| formula | space group | system | functional | remark | result |
|---|---|---|---|---|---|
| BiSb2GaTe6 | P1, no. 1 | neutral antisite Te on the Sb sublattice (site 2 of 2), 30-atom cell, from the pure elements | HSE06+D3(BJ) | doubtful: it includes the strain energy of another functional's geometry | ΔEf 0.89 eV |
| MgNb2Rh3 intermetallic | P4/mmm, no. 123 | (1 1 0) surface plane, 8.3 Å film | r2SCAN | - | average nearest-neighbour interatomic distance 2.640 Å; slab thickness d between the centres of the outermost atoms 6.875 Å; minimum nearest-neighbour distance 2.571 Å |